First-principles data

Calculations on interstitial Cl in amorphous InGaZnO4 of low density (5.24 g/cm³) (at a site where it rests at charge -1 as a chloride ion, with Cl bonded to Zn at 2.39 Å, In at 2.79 Å, Fermi level at the conduction band minimum, against ½Cl2) with HISS (remark: a learned potential made the glass; not checked against measurements; one site in one model) yield a charged-state formation energy (q = -1) of -1.87 eV.
With HSE06 on r2SCAN+rVV10 geometries, we obtain for perovskite BaTiO3 with 1 substitutional Y_Ti and 1 interstitial H in 8 formula units (stress-free P1 structure, lowest-energy arrangement identified) (remark: not checked against measurements) a computed band gap of 4.0 eV.
Calculations on the etch step (*Ge)(*GeH)2Ge• + C2F6(g) → (*Ge)(*GeH)2GeF + CF3(CF2)(g) (the dangling bond taking F from C2F6) on H-terminated Ge(110) (one H per surface Ge atom) (A_cell = 1.36 nm²) with RPBE//r2SCAN+rVV10 (remark: not checked against measurements) yield an adsorption energy ΔE_ads of the unreacted species (more negative = more strongly bound) of 0.10 eV, an energy of the separated products relative to the separated reactants of 0.44 eV, an energy change on forming the adsorbed products from the separated reactants of 0.53 eV and a desorption energy of the gas-phase product of -0.10 eV.
Calculations on the reaction Ta-O + CH3OH → Ta-OCH3 + H-O of one molecule with one Ta-O bond in Ta2O5 in non-crystalline form (one representative bond, d(Ta–O) = 2.03 Å, forming ∠Ta–O–Ta = 130° and 135°, attacked Ta bound to 6 O, leaving O to 3 Ta) with PBE0-D3(BJ) on r2SCAN+rVV10 geometries (remark: barely checked against measurements; a learned potential made the glass; other bonds change too; probably about 0.2 eV too low, to judge by coupled cluster on molecules; the search is unsure in glasses with a metal; the attacked bond doesn't fully break) yield a ΔE‡ (relative to the separated gas molecule and glass) of 2.26 eV.
Calculations on randomly placed Ni atoms on Ta sites in Ta (space group Im-3m) (12.0 per 100 lattice sites) with LDA on PBEsol geometries yield a density of states at the Fermi level of 1.0 states/(eV atom).
Calculations on a Zn atom (bonded to 4 O; 3.65 Å from the defect) at interstitial H (charge +1; as a hydroxyl; nearest metals Ga at 2.4 Å, Ga at 2.5 Å, Zn at 2.6 Å, Zn at 2.7 Å and Ga at 2.9 Å) in amorphous mixed oxide of indium, gallium and zinc in the atomic proportions 1:3:6 with HSE06 on r2SCAN geometries (remark: such values missed their lab check; a learned potential made the glass) yield a ⁶⁷Zn quadrupolar coupling constant C_Q of 24.1 MHz.
With r2SCAN+rVV10 with HSE06 band edges, we obtain for the Re_Al defect in Al4Sb3As (space group P-43m) (ordered phase of the alloy) a 0–0 transition energy for electron capture starting from charge state +1 of 0.94 eV, a relaxation energy for electron capture in charge state +1 of 0.08 eV and an emission linewidth at 300 K for electron capture by the +1 charge state of 0.15 eV.
With harmonic transition-state theory on rev-vdW-DF2, we obtain for the reaction Ni(dmap)2* → Ni(CH3N(CH3)CH2C(CH3)O)(dmap)* + H* on Al/Ni-terminated NiAl(110) precovered with 4.9 Al(CH3) per nm² (1.64 nm² cell, dmap: 1-dimethylamino-2-propoxide) (remark: this method missed its lab check on clean surfaces' barriers; the layer rearranges into a higher form than its reference, and a lower one may exist; an adsorbed state may be short-lived; the barrier may be too high, as the path starts above the reactants' lowest state) a log10 of the forward rate constant in s⁻¹ at 200 °C of 2.9, a log10 of the forward rate constant in s⁻¹ at 300 °C of 4.9 and a log10 of the forward rate constant in s⁻¹ at 400 °C of 6.2.
Calculations on the reaction O-Ni(dmamp)* + H2O → O-Ni(OH)* + Hdmamp (co-reactant's ligand exchange; following O-H* + Ni(dmamp)2 → O-Ni(dmamp)* + Hdmamp; the grafted Ni is bonded to one O and one OH of the surface; dmamp = 1-dimethylamino-2-methyl-2-propoxo) on hydroxylated (101) surface of α-cristobalite SiO2, 4.9 OH nm⁻², all single silanols (in-plane supercell area 1.63 nm²) with HSE06-D3(BJ)//r2SCAN+rVV10 (remark: r2SCAN+rVV10 missed its lab check on barriers; a lower path may exist; a spin crossing wasn't calculated; the reference surface isn't in its lowest form; the reference surface relaxed to a lower form) yield an activation energy with respect to the adsorbed reactant of 0.50 eV, a reverse reaction barrier relative to the adsorbed product state of 0.20 eV and a max(E_j − E_i) over all states i and later states j of the reaction path, including the desorbed state of 1.61 eV.
Calculations on F⁻-induced Si–O scission of Si(OH)3-OSi(NH2)3 (SiON cluster model) in water (3 extra explicit H2O, [etchant] = 1 M, associative pathway) with ωB97M-V/SMD//B3LYP-D4 (remark: this method missed its lab check; the change with temperature is unreliable) yield a Gibbs free energy of activation ΔG‡ at 80 °C for the greatest climb from the reactants or any previously reached minimum of 71.9 kJ mol⁻¹ and a log10 k (Eyring, per bond, k in s⁻¹, 80 °C, 1 M etchant) of 2.2.
With PBEsol on r2SCAN+rVV10 geometries, we obtain for a free-standing (100) film of 8 cation layers cut from tetragonal (P42/nmc) Hf0.5Zr0.5O2 (indexed on a 3.6 × 3.6 × 5.2 Å cell, Hf and Zr in alternate planes, with 3 × (O replaced by 2 F) on each face per 37 Å² cell) (remark: not checked against measurements; it may have no barrier to the lower form; only metastable) an unsigned vacuum potential jump ΔV_vac between opposite faces of 0.09 eV.
With transition-state theory on RPBE with r2SCAN+rVV10's prefactor, we obtain for an adsorbed Au monomer on Ru(0001) stretched biaxially by 1.5% (remark: not checked against measurements) a single-path hopping rate in the most favorable direction at 25 °C of 2.8e+10 s⁻¹.
With DFT-PBEsol, we obtain for interfacial Sb in the Cu(111)/bcc-Ta(110) coincidence-lattice supercell (interfacial solute density of one atom per 0.78 nm², 14:10 surface cells in coincidence at 10.2°, tantalum layer strained by 3.1% and -2.7%) (remark: the same calculation in r2SCAN missed its lab check; an idealized interface, with no sites tried inside the Ta; the conductor would break within itself first) a change in Griffith work of interfacial separation per solute atom (Rice-Wang, negative if embrittling), solute on the copper fracture surface of -1.20 eV.
Calculations on Si-doped MgZnO2 (Pmc2₁) with 3.12% of the Mg sites replaced by Si (6.6×10²⁰ cm⁻³) (ordered alloy, periodically repeated neutral dopants, lattice constants fixed at the undoped r2SCAN values) with DFT-r2SCAN (remark: not checked against measurements) yield a direction-averaged linear strain of the lattice at zero stress of 0.121 %, an a-axis strain for a fully relaxed cell of 0.002 %, an ε_b, dopant-induced strain along b with the cell relaxed of 0.100 %, a c-axis lattice strain upon cell relaxation of 0.262 %, a dopant lattice expansion coefficient β = (Δa/a)/N of 1.83 Å3 and a computed lattice-strain contribution to the doping-induced band gap change of -0.015 eV.
With rev-vdW-DF2, we obtain for Ti5 cluster adsorbed on monolayer WS2 (most stable structure located, not reacted with the substrate) (remark: the same calculation in r2SCAN+rVV10 missed its lab check; the intact adatom is only metastable; rests on an intact structure that is metastable against reacting with the surface) an island binding energy per atom with respect to well-separated adatoms (> 0 if bound) of 1.58 eV and a detachment energy of one atom to an isolated adatom of 1.97 eV.
Calculations on gaseous GeCl3(NHMe) (name: trichloro(methylamino)germane) with binary-encounter-Bethe (BEB) theory on Hartree-Fock orbitals with an ωB97M-V threshold (remark: this method missed its lab check) yield a maximum total electron-impact ionization cross section of 16.4 Å².